First-principles data

Calculations on Ag2CdSnS4 (space group Pm) with DFT (r2SCAN) yield a lattice constant a of 6.781 Å, a lattice constant b of 4.023 Å and a lattice constant c of 7.280 Å.
With DFT (r2SCAN), we obtain for a (010)-oriented surface of AlIn2As3 (space group Imm2) (6.3 Å film) an ionization potential of 5.19 eV.
With DFT (r2SCAN), we obtain for C substituting for B in Rb2B2Se7 (space group P-1) (1 in 8) (remark: doubtful: two programs disagree under PBEsol) a net spin moment of the cell of 1 μB.
Calculations on a (11-20) slab of ordered W0.5Mo0.5Ge (about 10 Å thick) with DFT (LDA) yield a density of states within about 0.2 eV of the Fermi level of 0.551 states/eV per atom.
With hybrid DFT (HSE06), we obtain for Y3ScIr4 (space group P4/mmm) (remark: doubtful: it includes the strain energy of another functional's geometry) a formation energy of -0.97 eV per atom.
Calculations on the (110) surface of C54 TiGe2 (space group Fddd) (8.6 Å film) with hybrid DFT (HSE06) yield a work function of 3.90 eV.
With MACE-MPA-0 (machine-learned potential), we obtain for the Ga_Zn defect in ZnBeSi2P4 (space group I-4) (1 in 4) a substitution energy of 0.14 eV.
Calculations on In8Au3Cu (space group P422) with r²SCAN+SOC (remark: doubtful: it includes the strain energy of another functional's geometry) yield an energy of mixing from AuIn2 and CuIn2 in the I4/mcm structure of -4.924 meV/atom.